Computed values

Crystal  Symmetry  Case  Theory  DOS within ~0.4 eV of E_F [states/eV per atom]  Spin polarisation in the vicinity of the Fermi level [%]  Total spin magnetic moment of the cell [μB]  Maximum atom-resolved spin moment [μB]
CoNiCuSi  F-43m, cubic  neutral Si on the Ni site, cell size N_atoms = 32  r2SCAN  0.416  -16.03  9.834  1.280